DFT-r2SCAN run on a-In–Ge–Te (20 at.% In, 20 at.% Ge and 60 at.% Te) (remark: a learned potential made the glass) finished: static relative permittivity ε_r = 25.5
DFT-r2SCAN run on a-Ta0.39Ba0.38Zr0.15Si0.08O1.815 (remark: a learned potential made the glass) finished: static relative permittivity ε_r = 13.9
DFT-r2SCAN run on a-Ti0.64Ta0.31Si0.05O2.155 (remark: a learned potential made the glass) finished: static relative permittivity ε_r = 22.5
DFT-r2SCAN run on a-Ga0.16Ge0.2Se0.64 (remark: a learned potential made the glass) finished: static relative permittivity ε_r = 10.3
DFT-r2SCAN run on a-Ta0.52Ti0.21Ge0.2Hf0.07O2.26 (remark: a learned potential made the glass) finished: static relative permittivity ε_r = 16.8
DFT-r2SCAN run on amorphous Si oxynitride with 23% N (remark: a learned potential made the glass) finished: static relative permittivity ε_r = 4.55
DFT-r2SCAN run on a-La0.38Ti0.3Hf0.17Nb0.15O1.885 (remark: a learned potential made the glass) finished: static relative permittivity ε_r = 24.1
DFT-r2SCAN run on amorphous silicon yttrium calcium oxynitride (Y/(Si+Y+Ca) = 0.36, Ca/(Si+Y+Ca) = 0.09, N/(N+O) = 0.53) (remark: a learned potential made the glass) finished: static relative permittivity ε_r = 13.2
DFT-r2SCAN run on a-Ta0.53Ti0.19Ge0.17Zr0.11O2.265 (remark: a learned potential made the glass) finished: static relative permittivity ε_r = 17.3
DFT-r2SCAN run on amorphous Si36H27B21N16 at 2.011 g/cm³ (remark: a learned potential made the glass) finished: static relative permittivity ε_r = 10.3
DFT-r2SCAN run on amorphous silicon calcium oxynitride (Ca/(Si+Ca) = 0.36, N/(N+O) = 0.29) (remark: a learned potential made the glass) finished: static relative permittivity ε_r = 8.90
DFT-r2SCAN run on amorphous silicon aluminum oxynitride (Al/(Si+Al) = 0.3, N/(N+O) = 0.32) (remark: a learned potential made the glass) finished: static relative permittivity ε_r = 6.63
DFT-r2SCAN run on a-Ta0.61Zr0.22Mg0.17O2.135 (remark: a learned potential made the glass) finished: static relative permittivity ε_r = 18.9
DFT-r2SCAN run on amorphous Ba45Te55 oxide (remark: a learned potential made the glass) finished: static relative permittivity ε_r = 13.0
DFT-r2SCAN run on a-Hf0.35La0.24Y0.21Zr0.2O1.775 (remark: a learned potential made the glass) finished: static relative permittivity ε_r = 21.7
DFT-r2SCAN run on a-Nb0.55Si0.29Ti0.16O2.275 (remark: a learned potential made the glass) finished: static relative permittivity ε_r = 15.4
DFT-r2SCAN run on amorphous Zr56Hf17La17Y10 oxide (remark: a learned potential made the glass) finished: static relative permittivity ε_r = 23.2
DFT-r2SCAN run on amorphous Sn54In37Mg9 oxide (remark: a learned potential made the glass) finished: static relative permittivity ε_r = 15.2
DFT-r2SCAN run on a-InGaOx (In:Ga = 77:23) (remark: a learned potential made the glass) finished: static relative permittivity ε_r = 16.1
DFT-r2SCAN run on a-Al0.59Si0.22Zr0.19O1.705 (remark: a learned potential made the glass) finished: static relative permittivity ε_r = 8.89
DFT-r2SCAN run on a-Ge0.36Te0.35Se0.29 (remark: a learned potential made the glass) finished: static relative permittivity ε_r = 16.9
DFT-r2SCAN run on a-La0.46Hf0.36Si0.18O1.77 (remark: a learned potential made the glass) finished: static relative permittivity ε_r = 19.1
DFT-r2SCAN run on a-B0.61Si0.26Li0.13O1.5 (remark: a learned potential made the glass) finished: static relative permittivity ε_r = 4.04
DFT-r2SCAN run on amorphous Nb–Ta–Ti–O (11.8 at.% Nb, 10.9 at.% Ta, 6.8 at.% Ti and 70.5 at.% O) (remark: a learned potential made the glass) finished: static relative permittivity ε_r = 24.1